Calculated properties

Calculations on C4H5AgN4O3 [P21] with r2SCAN+rVV10 shifted to the HSE06 gap yield a direct absorption edge (α = 1 μm⁻¹) of 3.52 eV, a theoretical offset of the absorption onset above the band gap of 0.21 eV, a direct absorption edge (α = 10 μm⁻¹) of 3.94 eV, an optical absorption coefficient for vertical transitions at a wavelength of 589 nm of 0.00 per μm and an ideal solar cell efficiency for a 0.5 μm thick absorber with direct absorption only of 1.0 %. Calculations on LiSr3As2H [Pnma] with DFT (r2SCAN) yield a theoretical lowest direct bandgap of 1.99 eV. With DFT (r2SCAN), we obtain for intermetallic U2Ni2In [P4/mbm] a mean U Bader volume of 21.3 Å³, a mean Ni Bader volume of 16.5 Å³ and a mean In Bader volume of 22.9 Å³. Calculations on TiTa2Nb2B6 [Cmmm] with DFT (r2SCAN) yield a reflectivity at 450 nm of 45 %, a reflectivity at 550 nm of 49 %, a reflectivity at 633 nm of 53 % and a reflectivity at 650 nm of 54 %.